1. Fe3Al intermetallic [Fm-3m], neutral vacancy on the aluminum sublattice (V(Al)), 32-atom simulation cell, Al-rich chemical potentials: PBE formation energy 2.49 eV
2. demicheleite-(Cl) (BiSCl), neutral vacancy on the sulfur sublattice (V(S)), 24-atom cell, μ_i = μ_i(pure element): revPBE+D3(BJ) (remark: doubtful: it includes the strain energy of another functional's geometry) formation energy 1.93 eV
3. Sn2GeSi3N8 [Pm], neutral Si-on-Sn antisite (site 2 of 2), 28-atom cell, from the pure elements: PBE (remark: doubtful: it includes the strain energy of another functional's geometry) formation energy -4.03 eV
4. GeSb2Se2Te2 [R3m], neutral Sb vacancy (next to 6 Se), 28-atom cell, from the pure elements: LDA (remark: doubtful: it includes the strain energy of another functional's geometry) formation energy 1.58 eV